DFT results

[r²SCAN with spin–orbit coupling] monoclinic Sr2O2F2 (C2/m): energy separation of the spin-split valence bands = 0.00 meV, VB spin-splitting coefficient α = 0.00 eV Å, conduction-band spin splitting = 0.00 meV, coefficient α of the linear-in-k spin splitting in the conduction band = 0.00 eV Å
[r²SCAN with spin–orbit coupling] Rb2TiCl2F4 (C2/m): energy separation of the spin-split valence bands = 0.00 meV, VB spin-splitting coefficient α = 0.00 eV Å, conduction-band spin splitting = 0.00 meV, coefficient α of the linear-in-k spin splitting in the conduction band = 0.00 eV Å
[r²SCAN with spin–orbit coupling] orthorhombic Sr3GeBr2 (Immm): energy separation of the spin-split valence bands = 0.00 meV, VB spin-splitting coefficient α = 0.00 eV Å, conduction-band spin splitting = 0.00 meV, coefficient α of the linear-in-k spin splitting in the conduction band = 0.00 eV Å
[r²SCAN with spin–orbit coupling] monoclinic TiPaLiO5 (C2/c): energy separation of the spin-split valence bands = 0.00 meV, VB spin-splitting coefficient α = 0.00 eV Å, conduction-band spin splitting = 0.00 meV, coefficient α of the linear-in-k spin splitting in the conduction band = 0.00 eV Å
[r²SCAN with spin–orbit coupling] monoclinic C12H14CaN2O8 (C2/m): energy separation of the spin-split valence bands = 0.00 meV, VB spin-splitting coefficient α = 0.00 eV Å, conduction-band spin splitting = 0.00 meV, coefficient α of the linear-in-k spin splitting in the conduction band = 0.00 eV Å
[r²SCAN with spin–orbit coupling] Sr3La4O9 (Cc): energy separation of the spin-split valence bands = 0.00 meV, conduction-band spin splitting = 0.00 meV
[r²SCAN with spin–orbit coupling] trigonal V2InBiO8 (P-3m1): energy separation of the spin-split valence bands = 0.00 meV, VB spin-splitting coefficient α = 0.00 eV Å, conduction-band spin splitting = 0.00 meV, coefficient α of the linear-in-k spin splitting in the conduction band = 0.00 eV Å
[r²SCAN with spin–orbit coupling] monoclinic K2NaCoC6N6 (P21/c): energy separation of the spin-split valence bands = 0.00 meV, VB spin-splitting coefficient α = 0.00 eV Å, conduction-band spin splitting = 0.00 meV, coefficient α of the linear-in-k spin splitting in the conduction band = 0.00 eV Å
[r²SCAN with spin–orbit coupling] triclinic KSbBrF3 (P-1): energy separation of the spin-split valence bands = 0.00 meV, VB spin-splitting coefficient α = 0.00 eV Å, conduction-band spin splitting = 0.00 meV, coefficient α of the linear-in-k spin splitting in the conduction band = 0.00 eV Å
[r²SCAN with spin–orbit coupling] monoclinic C8H5BrCl3N3 (P21/m): energy separation of the spin-split valence bands = 0.00 meV, VB spin-splitting coefficient α = 0.00 eV Å, conduction-band spin splitting = 0.00 meV, coefficient α of the linear-in-k spin splitting in the conduction band = 0.00 eV Å
[r²SCAN with spin–orbit coupling] Pb6CdTeO10 (C2221): energy separation of the spin-split valence bands = 16 meV, VB spin-splitting coefficient α = 0.18 eV Å, conduction-band spin splitting = 17 meV, coefficient α of the linear-in-k spin splitting in the conduction band = 0.38 eV Å
[r²SCAN with spin–orbit coupling] C14H14S2 (P21/c): energy separation of the spin-split valence bands = 0.00 meV, VB spin-splitting coefficient α = 0.00 eV Å, conduction-band spin splitting = 0.00 meV, coefficient α of the linear-in-k spin splitting in the conduction band = 0.00 eV Å